Calculated properties

- Si(110) surface with each topmost Si atom bonded to one H atom, etch step (*Si)(*SiH)2SiF + H2O(g) → (*Si)(*SiH)SiF(OH) + *SiH2 (H2O breaking the Si-Si chain bond), 1.25 nm² surface cell: HSE06-D3(BJ)//r2SCAN+rVV10 with a ωB97M-V cluster correction (remark: not checked against measurements) adsorption energy before reaction (negative if bound) -0.21 eV, reaction energy (from the separated reactants to the product) -0.07 eV
- α-cristobalite SiO2(101) with 4.9 single silanols per nm², etch step (*O)3SiCl + H2O(g) → (*O)2SiCl(OH) + *OH (H2O breaking the Si-O back bond), 1.63 nm² cell: r2SCAN+rVV10 (remark: not checked against measurements) adsorption energy before reaction (negative if bound) -0.67 eV, reaction energy (from the separated reactants to the product) -0.11 eV, reaction energy (from the separated reactants to the product, at the best site found) -0.20 eV